Simulation summary

## In3Al2P2As3 in R3m, +0.5% biaxial strain in the (0001) plane
DFT (r2SCAN) results
calculated minimum direct band gap: 0.921 eV

## Ca2HgF6 in Immm
hybrid DFT (HSE06) results
calculated minimum direct band gap: 5.091 eV

## ordered Ba0.5Ca0.5S in R-3m
SOGGA11-X results
calculated minimum direct band gap: 5.433 eV

## Hg2AsI2 in P-1
HSE06+D3(BJ) results
calculated minimum direct band gap: 2.332 eV
directionally averaged hole effective mass (harmonic mean): 0.677 mₑ
isotropic shear modulus μ (Hill approximation): 9.69 GPa
Hill-averaged Young's modulus: 24.80 GPa
polycrystalline Poisson's ratio ν (Hill average): 0.280
longitudinal sound velocity v_l (polycrystalline): 2.044 km s⁻¹